{"formula": "tetragonal LiCuTe (lithium copper telluride)", "sg": "I4̄c2", "xc": "DFT-r2SCAN", "formation enthalpy [eV per atom]": -0.60}
{"formula": "tetragonal ordered Hg₀.₅Cd₀.₅I₂", "sg": "I4̄", "xc": "DFT-r2SCAN", "formation enthalpy [eV per atom]": -0.54}